First-principles data

Q: What does r2SCAN+rVV10 shifted to the HSE06 gap give for C4H2KN3O (space group P21/c, monoclinic)?
A: The photon energy at which the direct absorption coefficient reaches 1 μm⁻¹ is 5.13 eV, the computed E_onset − Eg is 0.05 eV, the photon energy at which the direct absorption coefficient reaches 10 μm⁻¹ is 5.46 eV, the direct contribution to the absorption coefficient at 589 nm is 0.00 per μm and the photovoltaic efficiency limit of a 0.5 μm film from direct optical transitions is 0.0 %.

Task: estimate the r2SCAN shifted to the HSE06 gap result for spinel Cu2GeO4.
Answer: photon energy at which the direct absorption coefficient reaches 1 μm⁻¹ 4.04 eV, computed E_onset − Eg 0.04 eV, photon energy at which the direct absorption coefficient reaches 10 μm⁻¹ 4.28 eV, direct contribution to the absorption coefficient at 589 nm 0.00 per μm and photovoltaic efficiency limit of a 0.5 μm film from direct optical transitions 0.0 %

Q: What does r2SCAN+rVV10 shifted to the HSE06 gap give for BaUBr6 (space group Cc, monoclinic)?
A: The photon energy at which the direct absorption coefficient reaches 1 μm⁻¹ is 3.49 eV, the computed E_onset − Eg is 0.45 eV, the photon energy at which the direct absorption coefficient reaches 10 μm⁻¹ is 5.50 eV, the direct contribution to the absorption coefficient at 589 nm is 0.00 per μm and the photovoltaic efficiency limit of a 0.5 μm film from direct optical transitions is 1.0 %.

Task: estimate the r2SCAN shifted to the HSE06 gap result for ordered Sc0.125Ga0.875N (space group Cm, monoclinic).
Answer: photon energy at which the direct absorption coefficient reaches 1 μm⁻¹ 3.41 eV, computed E_onset − Eg 0.02 eV, photon energy at which the direct absorption coefficient reaches 10 μm⁻¹ 4.32 eV, direct contribution to the absorption coefficient at 589 nm 0.00 per μm and photovoltaic efficiency limit of a 0.5 μm film from direct optical transitions 1.7 %

Q: What does r2SCAN shifted to the HSE06 gap give for LiCaBO3 (space group Pbca, orthorhombic)?
A: The photon energy at which the direct absorption coefficient reaches 1 μm⁻¹ is 7.54 eV, the computed E_onset − Eg is 0.50 eV, the photon energy at which the direct absorption coefficient reaches 10 μm⁻¹ is 8.06 eV, the direct contribution to the absorption coefficient at 589 nm is 0.00 per μm and the photovoltaic efficiency limit of a 0.5 μm film from direct optical transitions is 0.0 %.

Task: estimate the r2SCAN shifted to the HSE06 gap result for ordered Cs2K0.5Li0.5GaF6 (space group R-3m, rhombohedral).
Answer: photon energy at which the direct absorption coefficient reaches 1 μm⁻¹ 9.00 eV, computed E_onset − Eg 0.31 eV, photon energy at which the direct absorption coefficient reaches 10 μm⁻¹ 9.54 eV, direct contribution to the absorption coefficient at 589 nm 0.00 per μm and photovoltaic efficiency limit of a 0.5 μm film from direct optical transitions 0.0 %

Q: What does r2SCAN+rVV10 shifted to the HSE06 gap give for KGe2Cl5 (space group I4/mcm, tetragonal)?
A: The photon energy at which the direct absorption coefficient reaches 1 μm⁻¹ is 3.62 eV, the computed E_onset − Eg is 0.13 eV, the photon energy at which the direct absorption coefficient reaches 10 μm⁻¹ is 3.80 eV, the direct contribution to the absorption coefficient at 589 nm is 0.00 per μm and the photovoltaic efficiency limit of a 0.5 μm film from direct optical transitions is 0.8 %.

Task: estimate the r2SCAN shifted to the HSE06 gap result for BaCaB2O5 (space group P21/c, monoclinic).
Answer: photon energy at which the direct absorption coefficient reaches 1 μm⁻¹ 6.83 eV, computed E_onset − Eg 0.55 eV, photon energy at which the direct absorption coefficient reaches 10 μm⁻¹ 7.65 eV, direct contribution to the absorption coefficient at 589 nm 0.00 per μm and photovoltaic efficiency limit of a 0.5 μm film from direct optical transitions 0.0 %

Q: What does r2SCAN shifted to the HSE06 gap give for BaI2·2H2O (space group C2/c)?
A: The photon energy at which the direct absorption coefficient reaches 1 μm⁻¹ is 4.94 eV, the computed E_onset − Eg is 0.12 eV, the photon energy at which the direct absorption coefficient reaches 10 μm⁻¹ is 5.49 eV, the direct contribution to the absorption coefficient at 589 nm is 0.00 per μm and the photovoltaic efficiency limit of a 0.5 μm film from direct optical transitions is 0.0 %.

Task: estimate the r2SCAN shifted to the HSE06 gap + SOC result for PbMgF4 (space group Cmc21, orthorhombic).
Answer: photon energy at which the direct absorption coefficient reaches 1 μm⁻¹ 6.01 eV, computed E_onset − Eg 0.11 eV, photon energy at which the direct absorption coefficient reaches 10 μm⁻¹ 6.15 eV, direct contribution to the absorption coefficient at 589 nm 0.00 per μm and photovoltaic efficiency limit of a 0.5 μm film from direct optical transitions 0.0 %

Q: What does r2SCAN+rVV10 shifted to the HSE06 gap give for C4H2Cl2N2 (space group P21/c, monoclinic)?
A: The photon energy at which the direct absorption coefficient reaches 1 μm⁻¹ is 4.98 eV, the computed E_onset − Eg is 0.09 eV, the photon energy at which the direct absorption coefficient reaches 10 μm⁻¹ is 5.14 eV, the direct contribution to the absorption coefficient at 589 nm is 0.00 per μm and the photovoltaic efficiency limit of a 0.5 μm film from direct optical transitions is 0.0 %.

Task: estimate the r2SCAN shifted to the HSE06 gap result for BaCu2F8 (space group I422, tetragonal).
Answer: photon energy at which the direct absorption coefficient reaches 1 μm⁻¹ 4.15 eV, computed E_onset − Eg 0.08 eV, photon energy at which the direct absorption coefficient reaches 10 μm⁻¹ 4.27 eV, direct contribution to the absorption coefficient at 589 nm 0.00 per μm and photovoltaic efficiency limit of a 0.5 μm film from direct optical transitions 0.0 %